Al2O3 [Cm]
functional: DFT (r2SCAN)
ΔEf: -3.3 eV per atom
observed: Al2O3 (α, R-3c): formation enthalpy = -1675.7 kJ/mol

Cr12O17 [C2]
functional: r2SCAN+U
ΔEf: -2.3 eV per atom

PrOs2Si2 [I4/mmm]
functional: DFT (r2SCAN)
ΔEf: -0.7 eV per atom

rhombohedral Ge3Te4 [R-3m, no. 166]
functional: DFT (r2SCAN)
ΔEf: 0.0 eV per atom

CaTa4O11 [P6322]
functional: r2SCAN+U
ΔEf: -3.3 eV per atom

AlCl3 [R-3c]
functional: DFT (r2SCAN)
ΔEf: -1.6 eV per atom
observed: AlCl3 (hexagonal): formation enthalpy = -704.2 kJ/mol (298 K)

rhombohedral BaCN2O3SiSr [R3c, no. 161]
functional: DFT (r2SCAN)
ΔEf: -2.2 eV per atom

rhombohedral SSb4SeTe4 [R-3m, no. 166]
functional: r2SCAN+rVV10
ΔEf: -0.2 eV per atom

ScBO3 [R32]
functional: DFT (r2SCAN)
ΔEf: -3.3 eV per atom

monoclinic Sb2Zn [P2_1/c, no. 14]
functional: DFT (r2SCAN)
ΔEf: -0.1 eV per atom

LiSrPbReO6 [R3]
functional: DFT (r2SCAN)
ΔEf: -2.1 eV per atom

AgGeSbSe3 [Cc]
functional: DFT (r2SCAN)
ΔEf: -0.2 eV per atom

orthorhombic Al2LiN4Nb [Pmn2_1, no. 31]
functional: DFT (r2SCAN)
ΔEf: -1.3 eV per atom

orthorhombic O7Pt3Zn [Pmn2_1, no. 31]
functional: r2SCAN+U
ΔEf: -0.9 eV per atom

monoclinic Ag4HgP12 [P2_1/c, no. 14]
functional: DFT (r2SCAN)
ΔEf: 0.0 eV per atom

rhombohedral Cl4NaTl3 [R3m, no. 160]
functional: r2SCAN+rVV10
ΔEf: -1.4 eV per atom

SnMo2O8 [P21/c]
functional: vdW-DF3-opt2
ΔEf: -2.0 eV per atom

rhombohedral GeO3Sn [R-3, no. 148]
functional: DFT (r2SCAN)
ΔEf: -1.7 eV per atom

cubic AgAlGa [F-43m, no. 216]
functional: DFT (r2SCAN)
ΔEf: 0.0 eV per atom

tetragonal scheelite BiO4V
functional: r2SCAN+rVV10
ΔEf: -2.2 eV per atom

Ni2AlSi [Fm-3m]
functional: DFT (r2SCAN)
ΔEf: -0.5 eV per atom

Dy2PCl2 [P-3m1]
functional: DFT (r2SCAN)
ΔEf: -2.3 eV per atom

cubic Ga [Fm-3m, no. 225]
functional: DFT (r2SCAN)
ΔEf: 0.1 eV per atom

A15 IrMo3
functional: DFT (r2SCAN)
ΔEf: -0.1 eV per atom

RuC [F-43m]
functional: DFT-PBEsol
ΔEf: 0.4 eV per atom

trigonal B2F2O3Pb [P31m, no. 157]
functional: rev-vdW-DF2
ΔEf: -2.5 eV per atom

MoReSi2 [P21]
functional: DFT (r2SCAN)
ΔEf: -0.3 eV per atom

trigonal Br4Ga6Hf8N8S2Zn [P-3, no. 147]
functional: r2SCAN+rVV10
ΔEf: -1.4 eV per atom

monoclinic Ga2O13Ti6 [C2/m, no. 12]
functional: DFT (r2SCAN)
ΔEf: -2.9 eV per atom

monoclinic As2Ga4O11 [P2_1/c, no. 14]
functional: DFT (r2SCAN)
ΔEf: -1.7 eV per atom

hexagonal CsKSb [P6_3/mmc, no. 194]
functional: r2SCAN+rVV10
ΔEf: -0.6 eV per atom

Bi2Ti2O7 [P31]
functional: DFT (r2SCAN)
ΔEf: -2.4 eV per atom